Simulation summary

formula & system & theory & remark & result \\
\hline
Si(100)-2×1 with the dangling bond of every dimer atom saturated by one Cl & etch step (*Si)2(*SiCl)Si• + NF3(g) → (*Si)2(*SiCl)SiF + NF2(g) (the dangling bond taking F from NF3), 1.18 nm² cell & transition-state theory on HSE06-D3(BJ)//r²SCAN+rVV10 & this method missed its lab check on barriers; semilocal DFT tends to lower or remove radicals' barriers & log₁₀[r(1 Torr, 25 °C)/s⁻¹] for reaction from the gas phase (r per free site) -0.1; log₁₀[r(1 Torr, 250 °C)/s⁻¹] for reaction from the gas phase (r per free site) 1.2; log₁₀[r(1 Torr, 600 °C)/s⁻¹] for reaction from the gas phase (r per free site) 2.1; log10 of the rate constant in s⁻¹ for reaction from the adsorbed state at 25 °C 8.4 \\
a-Si3N4 slab terminated by NH2 (4.3 nm⁻²) and NH (4.3 nm⁻²) & H2 adsorbed on a full inhibitor layer of 1,2,4-triazole (bound by triazole + NH2* → C2H2N3* + NH3; 3.4 per nm²), 1.16 nm² cell & r²SCAN+rVV10 & one patch of a glass that a learned potential made; the slab has a lower form & change in surface dipole moment per simulation cell upon adsorption (positive when its positive end faces outward) 0.01 e Å; zero-point correction to the adsorption energy, ΔE_ZPE 0.08 eV; ΔS_ads^harm at 250 °C, 1 bar -88 J/(mol K) \\
amorphous SiO2 film surface with an areal OH density of 4.1/nm² & reaction [C2H3O2]* + Hf(NMe2)4 → NMe2* + [C2H3O2]Hf(NMe2)3 (Hf(NMe2)4 = tetrakis(dimethylamido)hafnium) at a full inhibitor layer of acetic acid (bound by AcOH + OH* → C2H3O2* + H2O; 3.4 per nm²), less one molecule per cell,, 1.45 nm² cell & r²SCAN+rVV10 & not checked against measurements; an unconfirmed saddle; one patch of a glass that a learned potential made; the slab has a lower form & energy of the transition state with respect to the separated reactants -0.61 eV; energy barrier with respect to the adsorbed state 0.40 eV \\
MgO(100) (clean surface) & C atom (bonded to 3 H and C; one of 2 alike) of intact adsorbed ZnEt2, coverage 0.71 per nm² & HSE06 ΔSCF on r²SCAN+rVV10 geometries & its lab check passed, but had no case like this & C 1s core-electron binding energy (CEBE) from the adsorbate-free substrate's vacuum level on a scale anchored to one measured line 289.03 eV \\
pristine Ru(0001) & Al atom (bonded to O and 2 C, and to 3 Ru of the surface) of intact adsorbed AlMe2(OiPr), coverage 0.99 per nm² & PBEsol ΔSCF on r²SCAN+rVV10 geometries & its lab check passed, but had no case like this; its calibration, in a metal, may not carry over; at best metastable, as a reacted form is lower & Al 2p3/2 BE (vs. E_F, one-point calibration to experiment) 72.77 eV \\
HfO2:Y (Pca2₁, 12.5% cation-site substitution, 3.12% of O sites vacant for charge balance) & stress-free, one quasi-random Hf28Y4O62 cell & DFT-LDA & - & a-axis lattice parameter 5.188 Å; lattice parameter b 5.016 Å; cell length c 5.061 Å \\
baddeleyite (ZrO2) & O_i, charge -1, spin 1/2, about C1 symmetry, nucleus: O with 3 Zr at 2.05 to 2.16 Å, 2.52 Å from the atom with the most spin & HSE06 hybrid DFT & this charge is never the stable one & oxygen-17 hyperfine interaction tensor eigenvalue closest to zero -2.56 MHz; principal component of A(¹⁷O) with the second-largest magnitude -2.64 MHz; oxygen-17 hyperfine interaction tensor eigenvalue farthest from zero -20.2 MHz; core-polarisation term of the isotropic ¹⁷O HFCC 4.68 MHz \\
amorphous InGaZnO4 (a-InGaZnO4) & O atom (bonded to 1 In, 1 Ga and 1 Zn; 2.62 Å from the defect) at an O vacancy holding one H (charge -1; as H on metal; the missing O was bonded to 2 Ga and 1 Zn; nearest metals In at 2.0 Å, In at 2.1 Å, In at 2.4 Å, Ga at 2.8 Å and Ga at 3.5 Å) & LAK on r²SCAN geometries & such values missed their lab check; a learned potential made the glass; it may ionize in a larger cell; metals trap two of the electrons, and in HSE06 such forms are almost never as stable as charge +1 & oxygen-17 quadrupolar coupling C_Q 5.79 MHz \\